Calculations on trigonal Ba₃Sr₂Ca₂In₄ (P3̄m1) with r²SCAN yield a formation energy per atom of -0.37 eV/atom. With r²SCAN, we obtain for NiPt3B2 (Pm) a D(E_F) of 0.26 per eV per atom.